Q: What does RPBE on r²SCAN geometries give for one impact of a neutral 50 eV Ar atom on (-111)-oriented hydroxylated monoclinic HfO2 with 2.3 terminal and 2.3 bridging OH per nm², after 3.1 per nm² of its OH were swapped for Cl (incident along the normal, aimed at a point 0.1 Å from the highest Hf atom, on a line that passes 1.87 Å from O at the top and 0.10 Å from Hf 1.0 Å below the top, slab at 0 K, at the moment of the greatest force on the projectile) (remark: not checked against measurements; the pseudopotentials make the closest collision's repulsion too high; one trajectory, not a mean)?
A: The E_pot relative to the resting slab plus the isolated projectile is 41.43 eV.

Q: What does RPBE on r²SCAN geometries give for one impact of a neutral 25 eV He atom on NH2/NH-terminated amorphous Si3N4 after structural rearrangement (incident along the normal, on a line that passes 1.12 Å from N 4.2 Å below the top and 0.41 Å from Si 5.2 Å below the top, slab at 0 K, at the moment of the greatest force on the projectile) (remark: not checked against measurements; the pseudopotentials make the closest collision's repulsion too low; one trajectory, not a mean; a learned potential made the glass)?
A: The E_pot relative to the resting slab plus the isolated projectile is 14.48 eV.

Task: estimate the HSE06 on r²SCAN geometries result for one impact of a neutral 25 eV Ar atom on Si(100)-(2×1), with one OH and one H on each dimer, and every OH on the same side of the row, after 3.4 exchanges per nm² of OH for Cl (incident along the normal, on a line that passes 1.39 Å from Cl 1.9 Å above the top and 1.74 Å from Si 0.1 Å below the top, slab at 0 K, at the moment of the greatest force on the projectile) (remark: not checked against measurements; one trajectory, not a mean).
Answer: E_pot relative to the resting slab plus the isolated projectile 6.30 eV

Q: What does PBEsol on r²SCAN geometries give for one impact of a neutral 35 eV Ar atom on amorphous SiO2 with 1.4 free OH per nm² (incident along the normal, on a line that passes 0.34 Å from O 0.6 Å below the top and 1.46 Å from Si 1.2 Å below the top, slab at 0 K, at the moment of the greatest force on the projectile) (remark: not checked against measurements; one trajectory, not a mean; a learned potential made the glass)?
A: The E_pot relative to the resting slab plus the isolated projectile is 10.98 eV.

Task: estimate the DFT-r2SCAN result for one impact of a neutral 25 eV Ar atom on monolayer of WSe2 (incident along the normal, on a line that passes 0.51 Å from Se at the top and 1.48 Å from W 1.7 Å below the top, slab at 0 K, at the moment of the greatest force on the projectile) (remark: not checked against measurements; one trajectory, not a mean).
Answer: E_pot relative to the resting slab plus the isolated projectile 15.85 eV